{"formula": "intermetallic Sr6MgAg(100) slab", "sg": "I4/mmm", "case": "11.4 Å film", "xc": "r²SCAN", "remark": "doubtful", "average DOS within approximately ±0.2 eV of the Fermi level [states/eV per atom]": 1.086}
{"formula": "intermetallic AuAg6Zn2(110) slab", "sg": "C2/m", "case": "11.4 Å film", "xc": "LDA", "average DOS within approximately ±0.2 eV of the Fermi level [states/eV per atom]": 0.230}
{"formula": "BaZnGe (barium zinc germanide)", "case": "(11-20) film, about 9 Å thick, with La for the outermost Ba", "xc": "PBEsol", "average DOS within approximately ±0.2 eV of the Fermi level [states/eV per atom]": 0.725}
{"formula": "intermetallic BaAgGa3", "sg": "I4mm", "xc": "BEEF-vdW", "average DOS within approximately ±0.2 eV of the Fermi level [states/eV per atom]": 0.429}
{"formula": "intermetallic HfPtPdCu(100) slab", "sg": "I-4m2", "case": "7.9 Å film", "xc": "r²SCAN", "average DOS within approximately ±0.2 eV of the Fermi level [states/eV per atom]": 0.780}
{"formula": "V4W3Mn", "sg": "P4/mmm", "case": "(110) surface, 10.6 Å film", "xc": "SCAN+rVV10", "average DOS within approximately ±0.2 eV of the Fermi level [states/eV per atom]": 0.803}
{"formula": "intermetallic Nb2Co2In(100) slab", "sg": "P4/mbm", "case": "10.5 Å film", "xc": "PBEsol", "average DOS within approximately ±0.2 eV of the Fermi level [states/eV per atom]": 0.921}
{"formula": "intermetallic Ti5Ni3(110) slab", "sg": "P4/mmm", "case": "4.2 Å film", "xc": "r²SCAN", "average DOS within approximately ±0.2 eV of the Fermi level [states/eV per atom]": 1.011}
{"formula": "NiCu5", "sg": "C2/m", "xc": "PBEsol", "average DOS within approximately ±0.2 eV of the Fermi level [states/eV per atom]": 0.439}
{"formula": "Nb2Se3 (niobium selenide)", "sg": "P3m1", "case": "sheet, 3 layers", "xc": "r2SCAN+D3(BJ)", "average DOS within approximately ±0.2 eV of the Fermi level [states/eV per atom]": 0.458}
{"formula": "Nb2VC2 (niobium vanadium carbide)", "sg": "C2/m", "xc": "v2-sregTM", "average DOS within approximately ±0.2 eV of the Fermi level [states/eV per atom]": 0.437}
{"formula": "intermetallic Rh2Ni3(001) slab", "sg": "Immm", "case": "12.8 Å film", "xc": "r²SCAN", "average DOS within approximately ±0.2 eV of the Fermi level [states/eV per atom]": 0.904, "spin polarization around the Fermi energy [%]": -58.50, "largest single-site spin moment (m_max) [μB]": 1.144}
{"formula": "intermetallic Nb4Mo3Cr(110) slab", "sg": "P4/mmm", "case": "11.2 Å film", "xc": "rev-vdW-DF2", "average DOS within approximately ±0.2 eV of the Fermi level [states/eV per atom]": 0.923}
{"formula": "AuSb2S2", "sg": "P2_1/m", "xc": "HSE06", "average DOS within approximately ±0.2 eV of the Fermi level [states/eV per atom]": 0.146}
{"formula": "BaSrCu2Si2 (barium strontium copper silicide)", "sg": "P-3m1", "case": "(11-20) slab, 4.1 Å film", "xc": "SG4", "average DOS within approximately ±0.2 eV of the Fermi level [states/eV per atom]": 0.901}
{"formula": "intermetallic WRh(100) slab", "sg": "Pmma", "case": "6.6 Å film", "xc": "PBEsol", "average DOS within approximately ±0.2 eV of the Fermi level [states/eV per atom]": 0.962}
{"formula": "intermetallic WNi3(100) slab", "sg": "I4/mmm", "case": "5.3 Å film", "xc": "optB86b-vdW", "average DOS within approximately ±0.2 eV of the Fermi level [states/eV per atom]": 1.093}
{"formula": "intermetallic TiPtPdAu", "sg": "I-4m2", "xc": "PBEsol", "average DOS within approximately ±0.2 eV of the Fermi level [states/eV per atom]": 0.392, "⟨v_F⟩ [10⁵ m/s]": 4.819, "isotropic shear modulus μ (Hill approximation) [GPa]": 87.79, "modulus of elasticity (Hill average) [GPa]": 232.2, "C11 [GPa]": 281.5, "C12 [GPa]": 189.9}
{"formula": "Sr2Sn2Bi", "case": "(110) film, about 9 Å thick (on the ordered crystal's own axes), with Ge for the outermost Sn", "xc": "HSE06", "remark": "doubtful", "average DOS within approximately ±0.2 eV of the Fermi level [states/eV per atom]": 0.558}
{"formula": "intermetallic Ca3Ag2Zn(101) slab", "sg": "P4/mmm", "case": "10.3 Å film", "xc": "HSE06", "average DOS within approximately ±0.2 eV of the Fermi level [states/eV per atom]": 0.560}
{"formula": "CaCo2Si2N", "sg": "I4/mmm", "xc": "PBEsol", "average DOS within approximately ±0.2 eV of the Fermi level [states/eV per atom]": 0.601, "isotropic shear modulus μ (Hill approximation) [GPa]": 57.97, "modulus of elasticity (Hill average) [GPa]": 154.7, "C11 [GPa]": 180.7, "C12 [GPa]": 130.4, "C13 [GPa]": 122.4}
{"formula": "CoPtCu", "sg": "P4mm", "case": "(110) surface, 7.6 Å film", "xc": "HSE06", "average DOS within approximately ±0.2 eV of the Fermi level [states/eV per atom]": 0.324, "spin polarization around the Fermi energy [%]": 4.79, "largest single-site spin moment (m_max) [μB]": 2.402}
{"formula": "intermetallic Pt3Ag2", "case": "(0001) film, about 12 Å thick, with Cu for the outermost Pt", "xc": "PBEsol", "average DOS within approximately ±0.2 eV of the Fermi level [states/eV per atom]": 0.336}
{"formula": "intermetallic Mn2Hg5", "case": "(100) film, about 10 Å thick", "xc": "PBEsol", "average DOS within approximately ±0.2 eV of the Fermi level [states/eV per atom]": 0.618, "spin polarization around the Fermi energy [%]": -44.82, "largest single-site spin moment (m_max) [μB]": 3.940}
{"formula": "Ca2In2Bi3", "case": "(001) film, about 10 Å thick ({0001} on the underlying hexagonal axes), with Cd for the outermost In", "xc": "r²SCAN", "average DOS within approximately ±0.2 eV of the Fermi level [states/eV per atom]": 0.562}
{"formula": "Ga5Ge (gallium germanide)", "sg": "Cmmm", "xc": "LDA", "average DOS within approximately ±0.2 eV of the Fermi level [states/eV per atom]": 0.361}
{"formula": "RuH (ruthenium hydride)", "sg": "Fm-3m", "case": "(110) slab, 7.0 Å film", "xc": "OFR2", "average DOS within approximately ±0.2 eV of the Fermi level [states/eV per atom]": 0.879}
{"formula": "SrRhSn", "sg": "P4/nmm", "case": "(100) surface, 11.2 Å film", "xc": "HSE06", "average DOS within approximately ±0.2 eV of the Fermi level [states/eV per atom]": 0.375}
{"formula": "intermetallic MgCu3Zn2", "case": "(10-10) film, about 11 Å thick, with Pt for the outermost Cu", "xc": "PBEsol", "average DOS within approximately ±0.2 eV of the Fermi level [states/eV per atom]": 0.333}
{"formula": "Ti6CSb2", "sg": "Fm-3m", "case": "(111) surface, 19.1 Å film", "xc": "HSE06", "average DOS within approximately ±0.2 eV of the Fermi level [states/eV per atom]": 0.612}
{"formula": "CoNi2", "sg": "I41/amd", "case": "(001) surface, 15.5 Å film", "xc": "PBEsol", "average DOS within approximately ±0.2 eV of the Fermi level [states/eV per atom]": 1.377, "spin polarization around the Fermi energy [%]": -74.54, "largest single-site spin moment (m_max) [μB]": 1.961}
{"formula": "intermetallic MgLa3Y2(110) slab", "sg": "P4/mmm", "case": "10.3 Å film", "xc": "BLYP", "average DOS within approximately ±0.2 eV of the Fermi level [states/eV per atom]": 1.519}